First-principles data

crystal  space group  case  method  remark  ⁷³Ge A-tensor principal component with the smallest absolute value [MHz]  principal HFCC A(⁷³Ge), intermediate in magnitude [MHz]  principal component of A(⁷³Ge) with the largest absolute value [MHz]
diamond-cubic Ge  Fd-3m  Ru on Ge's site, at the measured lattice, charge -1, spin 1/2, about C3v symmetry, nucleus: Ge with 4 Ge at 2.44 to 2.45 Å, 10.16 Å from the atom with the most spin, mean of 3 alike  HSE06  sensitive to the k-mesh; the isotropic part lacks core polarization  -9.49  -9.60  -10.4